Within r2SCAN, Cu₈Rb₃S₆ (C2/m, No. 12) (r2SCAN structure, axes b < c < a) is found to have a product ρλ of resistivity and mean free path (constant mean free path, from the conductivity's mean over directions) of 51.0 ×10⁻¹⁶ Ω m².

Within LAK, OsSc₃C₄ (Immm, No. 71) (r2SCAN structure, axes a < b < c) is found to have a product ρλ of resistivity and mean free path (constant mean free path, along a) of 29.8 ×10⁻¹⁶ Ω m², a product ρλ of resistivity and mean free path (constant mean free path, along b) of 8.72 ×10⁻¹⁶ Ω m², a product ρλ of resistivity and mean free path (constant mean free path, along c) of 68.5 ×10⁻¹⁶ Ω m² and a product ρλ of resistivity and mean free path (constant mean free path, from the conductivity's mean over directions) of 18.4 ×10⁻¹⁶ Ω m².

Within PBEsol, Sn₂Au₂Sr (P4/nmm, No. 129) (r2SCAN structure) is found to have a product ρλ of resistivity and mean free path (constant mean free path, along a) of 13.4 ×10⁻¹⁶ Ω m², a product ρλ of resistivity and mean free path (constant mean free path, along c) of 23.3 ×10⁻¹⁶ Ω m² and a product ρλ of resistivity and mean free path (constant mean free path, from the conductivity's mean over directions) of 15.6 ×10⁻¹⁶ Ω m².

Ru₃ScC (Pm3̄m, No. 221) (r2SCAN structure) was studied in LAK, where its product ρλ of resistivity and mean free path (constant mean free path) equals 14.2 ×10⁻¹⁶ Ω m².